DFT results

Calculations on an O atom (bonded to 2 In, 1 Ga and 1 Zn; 3.42 Å from the defect) at an O vacancy (charge 0; the missing O was bonded to 2 In and 1 Zn; nearest metals Zn at 1.7 Å, In at 1.8 Å, In at 2.2 Å, Zn at 2.7 Å and Zn at 3.1 Å) in amorphous InGaZnO4 with LAK on r2SCAN geometries (remark: such values missed their lab check; a learned potential made the glass) yield a ¹⁷O quadrupolar coupling constant C_Q of -2.59 MHz.